DFT results

Compound & Space group & Theory & Result \\
\hline
CoCuSb2 & P-3m1 & r2SCAN meta-GGA & occupation n_3d per Co atom 8.1; occupied Co 3d band centre relative to E$_{F}$ -1.65 eV; occupation n_3d per Cu atom 9.7; occupied Cu 3d band centre relative to E$_{F}$ -3.44 eV; occupation n_5s per Sb atom 1.7; occupied Sb 5s band centre relative to E$_{F}$ -9.75 eV \\
Pt$_{14}$PdRu & P4/mmm, No. 123 & r2SCAN meta-GGA & occupation n_4d per Ru atom 7.0; occupied Ru 4d band centre relative to E$_{F}$ -3.13 eV; occupation n_4d per Pd atom 9.2; occupied Pd 4d band centre relative to E$_{F}$ -2.88 eV; occupation n_5d per Pt atom 8.9; occupied Pt 5d band centre relative to E$_{F}$ -3.45 eV \\
GaMoTiC & P6$_{3}$mc, No. 186 & r2SCAN meta-GGA & occupation n_4p per Ga atom 2.2; occupied Ga 4p band centre relative to E$_{F}$ -3.20 eV; occupation n_2p per C atom 3.2; occupied C 2p band centre relative to E$_{F}$ -4.72 eV \\
Cr$_{2}$Ti$_{3}$Ge$_{3}$ & P6$_{3}$/mcm, No. 193 & r2SCAN meta-GGA & occupation n_4p per Ge atom 3.1; occupied Ge 4p band centre relative to E$_{F}$ -3.81 eV \\
Hf2ZrFeCu2Al3 & Amm2 & r2SCAN meta-GGA & occupation n_5d per Hf atom 3.1; occupied Hf 5d band centre relative to E$_{F}$ -2.04 eV; occupation n_4d per Zr atom 3.1; occupied Zr 4d band centre relative to E$_{F}$ -1.88 eV; occupation n_3d per Fe atom 6.9; occupied Fe 3d band centre relative to E$_{F}$ -1.77 eV \\
Sr2MnRh3Sb4 & P-4m2 & r2SCAN meta-GGA & occupation n_5p per Sb atom 3.7; occupied Sb 5p band centre relative to E$_{F}$ -3.44 eV \\
SbSeI & Pnma & r2SCAN+rVV10 & occupation n_5s per Sb atom 1.9; band center ε_5s − E$_{VBM}$ of occupied Sb states -8.05 eV; occupation n_5p per Sb atom 2.5; occupation n_4p per Se atom 4.4; band center ε_4p − E$_{VBM}$ of occupied Se states -2.39 eV; occupation n_5p per I atom 5.3 \\
Sb16S3 & R-3m & r2SCAN+rVV10 & occupation n_5s per Sb atom 1.8; occupied Sb 5s band centre relative to E$_{F}$ -9.38 eV; occupation n_5p per Sb atom 3.1; occupied Sb 5p band centre relative to E$_{F}$ -3.57 eV; occupation n_3p per S atom 4.6; occupied S 3p band centre relative to E$_{F}$ -3.73 eV \\
InFe$_{2}$Y & Pmma, No. 51 & r2SCAN meta-GGA & occupation n_4d per Y atom 2.2; occupied Y 4d band centre relative to E$_{F}$ -2.15 eV; occupation n_3d per Fe atom 6.7; occupied Fe 3d band centre relative to E$_{F}$ -2.35 eV; occupation n_5s per In atom 1.2; occupied In 5s band centre relative to E$_{F}$ -6.05 eV \\
MoP2O7 & Pa-3 & r2SCAN+U & occupation n_4d per Mo atom 3.6; band center ε_4d − E$_{VBM}$ of occupied Mo states -4.11 eV; occupation n_3p per P atom 0.9; band center ε_3p − E$_{VBM}$ of occupied P states -6.42 eV; occupation n_2p per O atom 4.9; band center ε_2p − E$_{VBM}$ of occupied O states -4.25 eV \\
Ni$_{2}$Sc$_{5}$As & I4/mcm, No. 140 & r2SCAN meta-GGA & occupation n_4p per As atom 4.1; occupied As 4p band centre relative to E$_{F}$ -3.61 eV \\
Fe$_{2}$ZnAsO$_{4}$ & C2/c, No. 15 & r2SCAN+U & occupation n_4p per As atom 2.1; occupied As 4p band centre relative to E$_{F}$ -4.99 eV; occupation n_2p per O atom 5.1; occupied O 2p band centre relative to E$_{F}$ -5.14 eV \\
Pt$_{7}$Ce$_{2}$Si$_{4}$ & Pnma, No. 62 & r2SCAN meta-GGA & occupation n_3p per Si atom 2.8; occupied Si 3p band centre relative to E$_{F}$ -4.46 eV \\
ordered BaRhGe$_{0.5}$Si$_{0.5}$ & P4mm, No. 99 & r2SCAN+rVV10 & occupation n_4p per Ge atom 3.2; occupied Ge 4p band centre relative to E$_{F}$ -2.98 eV; occupation n_3p per Si atom 3.1; occupied Si 3p band centre relative to E$_{F}$ -3.09 eV \\
AcTl$_{2}$CsI$_{6}$ & R3, No. 146 & r2SCAN+rVV10 & occupation n_5f per Ac atom 0.5; band center ε_5f − E$_{VBM}$ of occupied Ac states -2.31 eV; occupation n_5p per I atom 5.3; band center ε_5p − E$_{VBM}$ of occupied I states -1.47 eV \\
bismuth(III) telluride & C2/m, No. 12 & r2SCAN+rVV10 & occupation n_6s per Bi atom 2.0; band center ε_6s − E$_{VBM}$ of occupied Bi states -10.63 eV; occupation n_6p per Bi atom 2.6; occupation n_5s per Te atom 1.9; band center ε_5s − E$_{VBM}$ of occupied Te states -10.47 eV; occupation n_5p per Te atom 4.3 \\
GaCoV & P$\bar{6}$2m, No. 189 & r2SCAN meta-GGA & occupation n_4p per Ga atom 2.6; occupied Ga 4p band centre relative to E$_{F}$ -3.88 eV \\
Sc8Ge3SbTe4 & R-3m & r2SCAN meta-GGA & occupation n_3d per Sc atom 1.8; occupied Sc 3d band centre relative to E$_{F}$ -2.44 eV; occupation n_4s per Ge atom 1.5; occupied Ge 4s band centre relative to E$_{F}$ -8.42 eV; occupation n_4p per Ge atom 3.5; occupied Ge 4p band centre relative to E$_{F}$ -1.97 eV \\
RuCoMnGe & F$\bar{4}$3m, No. 216 & r2SCAN meta-GGA & occupation n_3d per Mn atom 5.6; occupied Mn 3d band centre relative to E$_{F}$ -2.94 eV; occupation n_3d per Co atom 7.9; occupied Co 3d band centre relative to E$_{F}$ -2.36 eV; occupation n_4d per Ru atom 7.6; occupied Ru 4d band centre relative to E$_{F}$ -2.99 eV \\
PuCs$_{2}$F$_{6}$ & P$\bar{3}$m1, No. 164 & r2SCAN+U & occupation n_2p per F atom 5.6; band center ε_2p − E$_{VBM}$ of occupied F states -2.96 eV \\
ordered CaRhAs$_{0.5}$P$_{0.5}$ & Pmc2$_{1}$, No. 26 & r2SCAN meta-GGA & occupation n_3p per P atom 3.8; occupied P 3p band centre relative to E$_{F}$ -3.97 eV \\
rubidium pentafluoroantimonate(III) & Cmcm, No. 63 & r2SCAN meta-GGA & occupation n_2p per F atom 5.7; band center ε_2p − E$_{VBM}$ of occupied F states -3.17 eV \\
LiGeSe$_{2}$ & P$\bar{1}$, No. 2 & r2SCAN meta-GGA & occupation n_4s per Ge atom 1.3; band center ε_4s − E$_{VBM}$ of occupied Ge states -9.21 eV; occupation n_4p per Ge atom 2.4; occupation n_4p per Se atom 4.6; band center ε_4p − E$_{VBM}$ of occupied Se states -2.12 eV \\
BaIr2PdGa4 & R-3m & r2SCAN meta-GGA & occupation n_4s per Ga atom 1.2; occupied Ga 4s band centre relative to E$_{F}$ -6.77 eV; occupation n_4p per Ga atom 2.2; occupied Ga 4p band centre relative to E$_{F}$ -3.71 eV \\
calcium metatantalate & Pnma, No. 62 & r2SCAN meta-GGA & occupation n_5d per Ta atom 2.3; band center ε_5d − E$_{VBM}$ of occupied Ta states -3.43 eV; occupation n_2p per O atom 5.0; band center ε_2p − E$_{VBM}$ of occupied O states -1.99 eV \\
ScSe & P-6m2 & r2SCAN meta-GGA & occupation n_3d per Sc atom 1.9; occupied Sc 3d band centre relative to E$_{F}$ -2.73 eV; occupation n_4p per Se atom 4.7; occupied Se 4p band centre relative to E$_{F}$ -4.43 eV \\
Ni$_{4}$La$_{3}$Ca$_{3}$ & Amm2, No. 38 & r2SCAN meta-GGA & occupation n_5d per La atom 2.5; occupied La 5d band centre relative to E$_{F}$ -1.77 eV; occupation n_4f per La atom 0.2; occupied La 4f band centre relative to E$_{F}$ -1.41 eV; occupation n_3d per Ni atom 9.0; occupied Ni 3d band centre relative to E$_{F}$ -1.62 eV \\
ordered PtIn$_{0.5}$Al$_{0.5}$ & P6$_{3}$/mmc, No. 194 & r2SCAN meta-GGA & occupation n_5d per Pt atom 9.1; occupied Pt 5d band centre relative to E$_{F}$ -3.68 eV; occupation n_5s per In atom 1.1; occupied In 5s band centre relative to E$_{F}$ -6.27 eV; occupation n_5p per In atom 2.1; occupied In 5p band centre relative to E$_{F}$ -3.80 eV \\
neodymium oxysulphide & P$\bar{3}$m1, No. 164 & r2SCAN meta-GGA & occupation n_5d per Nd atom 1.4; band center ε_5d − E$_{VBM}$ of occupied Nd states -2.49 eV; occupation n_2p per O atom 4.8; band center ε_2p − E$_{VBM}$ of occupied O states -2.20 eV; occupation n_3p per S atom 4.8; band center ε_3p − E$_{VBM}$ of occupied S states -1.21 eV \\
Fe$_{2}$YO$_{4}$ & C2/m, No. 12 & r2SCAN+U & occupation n_4d per Y atom 1.2; occupied Y 4d band centre relative to E$_{F}$ -4.98 eV; occupation n_3d per Fe atom 5.9; occupied Fe 3d band centre relative to E$_{F}$ -5.96 eV; occupation n_2p per O atom 5.1; occupied O 2p band centre relative to E$_{F}$ -4.65 eV \\
yttrium diselenide & P2$_{1}$/c, No. 14 & r2SCAN meta-GGA & occupation n_4d per Y atom 1.8; occupation n_4p per Se atom 4.5; band center ε_4p − E$_{VBM}$ of occupied Se states -3.35 eV \\
Nb$_{3}$Bi$_{2}$Se$_{6}$ & P6$_{3}$/mcm, No. 193 & r2SCAN+rVV10 & occupation n_6s per Bi atom 1.9; occupied Bi 6s band centre relative to E$_{F}$ -10.84 eV; occupation n_6p per Bi atom 2.8; occupied Bi 6p band centre relative to E$_{F}$ -2.60 eV; occupation n_4d per Nb atom 4.2; occupied Nb 4d band centre relative to E$_{F}$ -2.63 eV \\